First-principles data

| Formula | Space group | Method | Remark | Result | expt. |
|---|---|---|---|---|---|
| face-centered cubic Pd(111) deposited on tetragonal CuAl2(110) | - | r2SCAN+rVV10 | - | work of separation 4.87 J/m²; shortest distance across 2.42 Å; contact potential 0.779 eV | - |
| cubic RbF(100) deposited on tetragonal Pb2ZrTiO6(110) [perovskite (100)] | - | r2SCAN+rVV10 | - | work of separation 1.69 J/m²; shortest distance across 2.09 Å; interface dipole -1.89 eV | - |
| ZnMnO2 | Pna2_1 | HSE06 | - | theoretical least direct gap 2.19 eV | - |
| cubic SrO(100) deposited on trigonal La2O3(01-11) | - | r2SCAN+rVV10 | - | work of separation 0.883 J/m²; shortest distance across 2.37 Å; interface dipole -0.701 eV | - |
| CoIn/a-HfSiO4 interface | - | r2SCAN | a learned potential made the glass | work function of the parted electrode 4.10 eV; unrelaxed work of separation 0.309 J/m² | - |
| cubic TaN(100) deposited on B1 LiF(100) | - | r2SCAN+rVV10 | - | shortest distance across 2.24 Å; interface dipole 1.04 eV | - |
| Fm-3m VN(100) on P6/mmm SrAg5(10-10) | - | r2SCAN+rVV10 | - | work of separation 1.31 J/m²; shortest distance across 2.30 Å; contact potential 0.504 eV | - |
| monolayer SnSe/NiSi2(110) | - | r2SCAN+rVV10 | - | unrelaxed work of separation 0.722 J/m²; spacing 2.76 Å; work function of the contact 4.96 eV; change of vacuum level on adding the sheet -0.606 eV | - |
| Dy/InAlP2(110) interface | - | r2SCAN with HSE06 band edges | this method failed a lab check: a barrier's change between two contacts on one III–V crystal; this method failed a lab check: a barrier's change between two nitrides or other such compounds on Si or Ge; 4f levels left out | electron barrier 0.650 eV; hole barrier 1.58 eV | - |
| rhombohedral KTbS2(0001) deposited on rhombohedral Al2O3(0001) | - | r2SCAN+rVV10 | - | work of separation 0.715 J/m²; shortest distance across 2.49 Å; interface dipole -2.37 eV | - |
| cubic GaAs(110)/ferroelectric orthorhombic HfO2(110) heterojunction | - | r2SCAN+rVV10 with HSE06 band edges | - | valence offset (film less substrate) 3.74 eV; conduction offset (film less substrate) -0.994 eV | the interface of GaAs with HfO2: valence band offset = 2.59 eV (GaAs's edge is the higher, film, HR-XPS core-level); the interface of HfO2 with GaAs: conduction band offset = 1.9 eV (in size) |
| Y3NiRh2Al3 | P-62m | PBEsol | - | magnetic moment 0.0 μB/atom | - |